Computed values

| Crystal | Space group | Functional | Result |
|---|---|---|---|
| dizirconium silicide | I4/mcm | HISS | lowest optical phonon frequency at Γ (imaginary shown as negative) 154.7 cm-1 |
| SnSi3CGe3 | Pmm2 | SCAN | formation energy per atom 0.20 eV/atom |